DFT results

N12-SX predicts that BaCs2Te2 (Ibam, no. 72) has a theoretical VBM–CBM gap of 2.6 eV.
PBEsol predicts that FeGaNi2 (Fm-3m, no. 225) (++−− spin pattern) has a maximum site-projected spin moment of 2.704 μB.
MS-PBEl predicts that MgNiPdSi2Sr (P2/m, no. 10) has a mean density of states in a window of roughly ±0.4 eV centred on E_F of 0.414 states/eV per atom.
SevenNet-l3i5 (machine-learned potential) predicts that CaPtRuSi2 (I-4m2, no. 119) has a lowest ω_opt(Γ) (< 0 if imaginary) of 124.2 cm^-1.
MACE-MPA-0 (machine-learned potential) predicts that CrPd6Rh (P4/mmm, no. 123) ((110) biaxial strain, ε = -1%) has an elastic strain energy of 1.659 meV per atom and a mean in-plane stress (negative in compression) of -1.810 GPa.
rev-vdW-DF2 gives As2F2O6Zr (P-3m1, no. 164) (uniaxial strain ∥ [0001]: -1.2%) a theoretical direct gap E_g,dir of 3.497 eV.
r2SCAN+D3(BJ) predicts that In2SSe2 (P-3m1, no. 164) has a mean atomic volume of 25 Å^3/atom.
PBEsol predicts that STe2Zn3 (P1, no. 1) (remark: doubtful) has a direction-averaged hole mass m_h (harmonic mean) of 0.426 m₀.